Simulation summary

- KCuMn2O6 (space group C2/m, monoclinic), gap: HSE06, wavelength: 589, thickness: 500: r2SCAN+U with independent particles and HSE06's gap, at long wavelengths independent-particle refractive index in the long-wavelength limit 2.20, IPA birefringence Δn(0) in the static limit 0.399
- Bi2CdS4 (space group C2/m, monoclinic), gap: own, wavelength: 589, thickness: 500: r2SCAN+rVV10 with independent particles and r2SCAN+rVV10's gap, at long wavelengths independent-particle refractive index in the long-wavelength limit 3.33, IPA birefringence Δn(0) in the static limit 0.214
- Tl2InBr3 (space group Cmcm, orthorhombic), gap: HSE06, wavelength: 490, thickness: 500: r2SCAN+rVV10 with independent particles and HSE06's gap, at long wavelengths independent-particle refractive index in the long-wavelength limit 2.44, IPA birefringence Δn(0) in the static limit 0.144
- rhombohedral BiAlO3 (space group R3c), gap: HSE06, wavelength: 589, thickness: 500: r2SCAN+D4 with independent particles and HSE06's gap, at long wavelengths independent-particle refractive index in the long-wavelength limit 2.30, IPA birefringence Δn(0) in the static limit 0.046
- tribarium silicate (space group I4/mcm, tetragonal), gap: G0W0, wavelength: 589, thickness: 500: r2SCAN with independent particles and G0W0's gap, at long wavelengths independent-particle refractive index in the long-wavelength limit 1.81, IPA birefringence Δn(0) in the static limit 0.008
- La3Cu3Sb4 (space group I-43d, cubic), gap: HSE06, wavelength: 589, thickness: 500: r2SCAN+rVV10 with independent particles and HSE06's gap, at long wavelengths independent-particle refractive index in the long-wavelength limit 4.54, IPA birefringence Δn(0) in the static limit 0.000
- LuMgScSe4 (space group Imma, orthorhombic), gap: G0W0, wavelength: 450, thickness: 500: r2SCAN with independent particles and G0W0's gap, at long wavelengths independent-particle refractive index in the long-wavelength limit 2.34, IPA birefringence Δn(0) in the static limit 0.018
- arsenic(III) oxide (space group Fdd2, orthorhombic), gap: HSE06, wavelength: 589, thickness: 500: r2SCAN+D4 with independent particles and HSE06's gap, at long wavelengths independent-particle refractive index in the long-wavelength limit 1.82, IPA birefringence Δn(0) in the static limit 0.106; vs experiment: As2O3 (claudetite, P21/c): size of the birefringence 0.14 (greatest minus least index); As2O3 (phase not stated): refractive index 1.755 (at 589 nm, 3-coordinate polymorph)
- NaLiSi3O7 (space group C2221), gap: HSE06, wavelength: 589, thickness: 500: r2SCAN with independent particles and HSE06's gap, at long wavelengths independent-particle refractive index in the long-wavelength limit 1.52, IPA birefringence Δn(0) in the static limit 0.003
- ZrIBr (space group P21/m, monoclinic), gap: HSE06, wavelength: 589, thickness: 500: r2SCAN+rVV10 with independent particles and HSE06's gap, at long wavelengths independent-particle refractive index in the long-wavelength limit 3.29, IPA birefringence Δn(0) in the static limit 1.746
- LiCoVSiO6 (space group C2, monoclinic), gap: HSE06, wavelength: 589, thickness: 500: r2SCAN+U with independent particles and HSE06's gap, at long wavelengths independent-particle refractive index in the long-wavelength limit 1.98, IPA birefringence Δn(0) in the static limit 0.068
- CsNaAg2Te2 (space group P-6m2, hexagonal), gap: HSE06, wavelength: 589, thickness: 500: r2SCAN+rVV10 with independent particles and HSE06's gap, at long wavelengths independent-particle refractive index in the long-wavelength limit 2.63, IPA birefringence Δn(0) in the static limit 0.518
- LiCuNbBr7 (space group C2), gap: HSE06, wavelength: 589, thickness: 500: r2SCAN+rVV10 with independent particles and HSE06's gap, at long wavelengths independent-particle refractive index in the long-wavelength limit 2.63, IPA birefringence Δn(0) in the static limit 0.503
- NaRhO2 (space group Fd-3m), gap: G0W0, wavelength: 589, thickness: 500: r2SCAN with independent particles and G0W0's gap, at long wavelengths independent-particle refractive index in the long-wavelength limit 2.34, IPA birefringence Δn(0) in the static limit 0.000
- β-calcium nitride, gap: G0W0, wavelength: 589, thickness: 500: r2SCAN with independent particles and G0W0's gap, at long wavelengths independent-particle refractive index in the long-wavelength limit 2.37, IPA birefringence Δn(0) in the static limit 0.203
- Bi4Se3S3 (space group P21/m, monoclinic), gap: HSE06, wavelength: 589, thickness: 500: r2SCAN+rVV10 with independent particles and HSE06's gap, at long wavelengths independent-particle refractive index in the long-wavelength limit 3.68, IPA birefringence Δn(0) in the static limit 0.358